Simulation summary

With DFT-r2SCAN, we obtain for a (001)-oriented surface of Zr2MoIn in #123 (remark: on the Zr side of (001), next to Zr) an Ea(NH3* dissociation, r2SCAN) of 0.72 eV and a TS energy for NH3 bond scission calculated with the r2SCAN meta-GGA of -0.224 eV.
With DFT-r2SCAN, we obtain for Sc2Mn3RhSi4 in #115 a minimum swap energy ΔE_swap over pairs of unlike atoms of 0.08 eV.
Calculations on chalcopyrite cadmium silicon phosphide with DFT-r2SCAN yield a r2SCAN electronic dielectric constant of 9.59.
Calculations on VAu5 in #12 with DFT-r2SCAN yield a V/N of 17 Å³ per atom.
Calculations on a (010)-oriented surface of PbZrO4 in #13 with G₀W₀@r²SCAN, with the vacuum from r²SCAN yield a G₀W₀ ionization energy (IE) of the lowest-energy facet of 8.13 eV and a depth of the G0W0 conduction band minimum below the vacuum level at the most stable surface of 4.76 eV.
With DFT-r2SCAN, we obtain for NaZnAs in #129 a heat of formation of -0.5 eV per atom.
Calculations on a (010)-oriented surface of FeB-type thorium monosilicide with DFT-r2SCAN yield a surface energy γ of 1.2 J/m².
With DFT-r2SCAN, we obtain for Ir7Sn in #225 a V/N of 15 Å³ per atom.
With DFT-r2SCAN, we obtain for the (112) surface of ScIrCu in Imma a work function Φ of 4.0 eV.
Calculations on Mg8V5O16 in #1 with DFT-r2SCAN yield a magnetization M of 0.0 μB per atom.
With DFT-HSE06, we obtain for RbCd(NO2)3 in #146 a calculated Eg^dir of 4.13 eV and a calculated fundamental gap including spin–orbit effects of 4.12 eV.
With DFT-r2SCAN, we obtain for PdSbAs in #198 a heat of formation of -0.3 eV per atom.